r²SCAN+D3(BJ) predicts that Zr2SiAsTe2 (space group #115) (+2.25% biaxial strain in the (001) plane, other dimensions held) has a N(E) within ~0.2 eV of E_F of 0.222 states/eV per atom, an E_strain of 14.23 meV atom⁻¹ and a mean biaxial stress (tension positive) of 4.213 GPa.
DFT-r2SCAN predicts that Ti4RhIn (space group #123) has a N(E) within ~0.2 eV of E_F of 0.590 states/eV per atom.
OFR2 predicts that PdCu4 (space group #87) (+1.5% uniaxial strain along [001]) has a N(E) within ~0.2 eV of E_F of 0.322 states/eV per atom, an E_strain of 0.742 meV atom⁻¹ and a uniaxial stress (tension positive) of 1.180 GPa.
DFT (LDA) predicts that Sc5SbP4 (space group Immm) has a N(E) within ~0.2 eV of E_F of 0.170 states/eV per atom.
rSCAN predicts that CuSn2 (space group #225) (on the lattice of PdSn2) (remark: doubtful) has a N(E) within ~0.2 eV of E_F of 0.488 states/eV per atom and a mean carrier speed at the Fermi energy of 11.05 10⁵ m/s.
AM05 predicts that Hf2SnSb3 (space group #115) (+2.25% biaxial strain in the (100) plane) has a N(E) within ~0.2 eV of E_F of 0.390 states/eV per atom.
HSEsol gives Ca2Pd3In (space group #166) a N(E) within ~0.2 eV of E_F of 0.363 states/eV per atom.
r²SCAN+SOC predicts that NbCo2Zn (space group #225) has a N(E) within ~0.2 eV of E_F of 0.471 states/eV per atom, a highest spin moment of any atom of 0.787 μ_B and a maximum absolute local orbital moment of 0.017 μ_B.
LDA (VWN) predicts that TiS2 (space group #186) has a N(E) within ~0.2 eV of E_F of 0.214 states/eV per atom.
DFT-r2SCAN gives NiB (space group #62) a N(E) within ~0.2 eV of E_F of 0.377 states/eV per atom.
DFT-PBEsol predicts that Mo2PtNi (space group #47) has a N(E) within ~0.2 eV of E_F of 0.861 states/eV per atom, a mean carrier speed at the Fermi energy of 3.521 10⁵ m/s, a VRH shear modulus G of 117.5 GPa, a VRH Young's modulus of 309.2 GPa, an unscreened plasma energy averaged over polarisation directions of 5.581 eV and a direction-averaged ρλ of 8.412 10⁻¹⁶ Ω m².
SCAN+rVV10 predicts that Ba2IrZnO6 (space group #225) (+1% biaxial strain in the (001) plane) (remark: not the ground state) has a N(E) within ~0.2 eV of E_F of 0.940 states/eV per atom and a highest spin moment of any atom of 0.001 μ_B.
DFT (LDA) gives AlB2-type VB2 a N(E) within ~0.2 eV of E_F of 0.409 states/eV per atom and a mean carrier speed at the Fermi energy of 4.885 10⁵ m/s.
rMS-RPBEl predicts that TlAu2Sb (space group #6) has a N(E) within ~0.2 eV of E_F of 0.381 states/eV per atom.
r²SCAN+rVV10 predicts that Ti4TaCo3 (space group #123) has a N(E) within ~0.2 eV of E_F of 0.982 states/eV per atom.
MS-PBEl gives ordered TaW0.5Mo0.5N2 (space group #156) a N(E) within ~0.2 eV of E_F of 0.310 states/eV per atom.
r²SCAN+SOC predicts that LaAu2ZnSi (space group #119) (on the lattice of LaAu2ZnAl) has a N(E) within ~0.2 eV of E_F of 0.426 states/eV per atom.
DFT-HSE06 gives Sn7C (space group #6) a N(E) within ~0.2 eV of E_F of 0.136 states/eV per atom.
OFR2 gives CaAgZnSi2 (space group I-4m2) a N(E) within ~0.2 eV of E_F of 0.196 states/eV per atom.
DFT-r2SCAN gives CaCdSe2 (space group #123) (on the lattice of CaMgSe2) a N(E) within ~0.2 eV of E_F of 0.072 states/eV per atom.
DFT-PBEsol predicts that GaAl4N2Sb3 (space group #119) has a N(E) within ~0.2 eV of E_F of 0.398 states/eV per atom.
r²SCAN+D3(BJ) gives V2MoTe6 (space group C2/m) (-2.25% uniaxial strain along [010]) a N(E) within ~0.2 eV of E_F of 0.386 states/eV per atom, an E_strain of 4.586 meV atom⁻¹ and a uniaxial stress (tension positive) of -2.483 GPa.
DFT-PBEsol gives Y2FeZnO6 (space group #148) (on the lattice of La2FeZnO6) a N(E) within ~0.2 eV of E_F of 0.603 states/eV per atom, a spin polarisation in the vicinity of the Fermi level of -100 % and a highest spin moment of any atom of 1.611 μ_B.
LDA (VWN) predicts that ordered W0.5Mo2.5Nb (space group #139) has a N(E) within ~0.2 eV of E_F of 0.499 states/eV per atom.
DFT-HSE06 gives VWAuPt (space group #47) a N(E) within ~0.2 eV of E_F of 0.642 states/eV per atom, a mean carrier speed at the Fermi energy of 3.997 10⁵ m/s, a VRH shear modulus G of 114.3 GPa, a VRH Young's modulus of 299.7 GPa, a polycrystalline Poisson's ratio ν (Hill average) of 0.310 and an aggregate compressional wave velocity V_P of 4.896 km/s.
DFT-HSE06 gives ZnSc2InN (space group P4/mmm) a N(E) within ~0.2 eV of E_F of 0.158 states/eV per atom.
DFT-PBEsol gives MgZrIrCo (space group #216) (+3% biaxial strain in the (110) plane) a N(E) within ~0.2 eV of E_F of 0.366 states/eV per atom, a mean carrier speed at the Fermi energy of 3.344 10⁵ m/s, an E_strain of 22.77 meV atom⁻¹ and a mean biaxial stress (tension positive) of 7.428 GPa.
DFT-r2SCAN predicts that LaAgMgGa4 (space group P4/mmm) has a N(E) within ~0.2 eV of E_F of 0.432 states/eV per atom.
LDA+SOC predicts that LaPdZnGe2 (space group I-4m2) (+1% biaxial strain in the (110) plane) has a N(E) within ~0.2 eV of E_F of 0.263 states/eV per atom.
DFT (LDA) gives NaRhGa (space group P4/nmm) a N(E) within ~0.2 eV of E_F of 0.349 states/eV per atom.
PBEsol+SOC predicts that Fe5SiAs (space group #123) (-2% biaxial strain in the (001) plane) has a N(E) within ~0.2 eV of E_F of 1.085 states/eV per atom, a highest spin moment of any atom of 2.109 μ_B and a maximum absolute local orbital moment of 0.056 μ_B.
optB88-vdW gives AlB2-type WB2 (space group P6/mmm) a N(E) within ~0.2 eV of E_F of 0.494 states/eV per atom and a mean carrier speed at the Fermi energy of 6.832 10⁵ m/s.